First-principles data

Within r²SCAN, migration of the aluminum interstitial in MgO (triply positive) is found to have a three-dimensional migration energy of 1.20 eV.
Within HSE06, the (110) surface plane of Bi₃NbO₇ [C222₁, No. 20] (top layer half a plane of O, then Bi, Bi, half a plane of O and O, from the bulk band edges) is found to have a CBM depth below vacuum of 2.48 eV.
The (100) surface of VF5 [Pnma] (ending in 2 F (out of VF2) over half a plane of F, half a plane of F, V, V (out of VF2), F, 3 F, 3 F, F, VF2, V and 4 F, from the bulk band edges) was studied in HSE06, where its CBM depth below vacuum equals 6.84 eV.
Within r2SCAN with HSE06 band edges, V_S in Zn₄P₆N₁₂S [I4̄3m, No. 217] (remark: further charges may be stable) is found to have a transition level ε(2+/0) measured from the VBM of 2.65 eV, a transition level ε(2+/0) measured down from the CBM of 3.18 eV, a transition level ε(0/2-) measured from the VBM of 4.23 eV and a transition level ε(0/2-) measured down from the CBM of 1.60 eV.
Within r²SCAN, the (101) surface plane of Hf₃GeO₈ [I4̄2m, No. 121] (top layer O, then Hf, from the bulk band edges) is found to have an ionization potential (IP) of 6.90 eV.
N_O in sapphire (Al₂O₃) was studied in HSE06 (remark: N_O(+4) may not be converged), where its total magnetic moment in charge state +4 equals 1 Bohr magnetons.
The (001) surface plane of Bi₂OSe₂ [P4/nmm, No. 129] (top layer Se, then Bi, from the bulk band edges) was studied in r2SCAN+rVV10, where its ionization potential (IP) equals 5.55 eV.
The (101̄0) surface plane of HfIrSn [P6̄2m, No. 189] (top layer Hf, then Ir) was studied in r²SCAN, where its mean of the two principal surface stresses (tension positive) equals 2.0 N/m.
Within r²SCAN, the (100) surface plane of YB₂C₂ [P4/mbm, No. 127] (top layer half a plane of Y, then B) is found to have a work function of 2.16 eV.
The (210) surface plane of TaRhGe [Pnma, No. 62] (top layer Ge, then Ta) was studied in r²SCAN, where its displacement of surface germanium atoms away from the middle of the slab equals 0.11 Å.
Oᵢ in K₂TeO₃ [P3̄, No. 147] was studied in DD-RSH-CAM (remark: further charges may be stable), where its transition level ε(0/-) measured from the VBM equals 4.75 eV, its transition level ε(0/-) measured down from the CBM equals 2.05 eV, its transition level ε(-/2-) measured from the VBM equals 4.85 eV and its transition level ε(-/2-) measured down from the CBM equals 1.95 eV.
The (001) surface plane of MgCdZn₂Se₄ [I4̄2m, No. 121] (top layer half a plane of Zn, then 2 Se, from the bulk band edges) was studied in HSE06, where its ionization potential (IP) equals 6.22 eV.